DFT results

Cu4BaSe3 [Cmcm, #63] | r2SCAN | volumetric mass density: 6.52 g/cm³ | ΔE vs. competing phases: 9 meV/atom | crystal binding energy relative to isolated atoms: 3.86 eV/atom
Cs2TeSe2 [Cmc21, #36] | r²SCAN+rVV10 | calculated direct gap Eg^dir: 1.15 eV
Lu2BaTe4 [R-3m, #166], element: Te | r²SCAN+rVV10 | surface tellurium vacancy formation energy: 3.87 eV
BeZn4Ca15O20 [P1, #1] | r²SCANh | cell volume per atom: 12.9 Å3/atom
Pd7Co [I4/mmm, #139], (114) facet | RPBE | work function Φ: 4.90 eV
SnPt5Y10 [P4/nbm, #125] | r2SCAN | volumetric mass density: 8.23 g/cm³ | ΔE vs. competing phases: 29 meV/atom | crystal binding energy relative to isolated atoms: 5.58 eV/atom | DOS at EF: 0.74 per eV per atom
PdTa4 [Fmmm, #69] | r2SCAN | enthalpy of formation: -0.12 eV/atom
AlLiO2 [Fd-3m, #227] | r2SCAN | volumetric mass density: 3.47 g/cm³ | ΔE vs. competing phases: 8 meV/atom | crystal binding energy relative to isolated atoms: 5.67 eV/atom [measured: AlLiO2 (phase not stated): density = 2.55 g/cm³]
Ti3N4 [Cmmm, #65] | r2SCAN | volumetric mass density: 4.52 g/cm³ | ΔE vs. competing phases: 202 meV/atom | crystal binding energy relative to isolated atoms: 6.25 eV/atom | DOS at EF: 0.18 per eV per atom
Zn2Hf2N [P-3m1, #164], (0001) facet, slab: large | r2SCAN | r2SCAN-calculated hydrogen adsorption energy ΔE_H: -0.53 eV
Ga7Pd16Zr6 [Fm-3m, #225], (111) facet | r2SCAN | surface formation energy: 1.65 J/m^2
Ho4PtTl [F-43m] | r2SCAN | average energy of a set of vacancies: 1.41 eV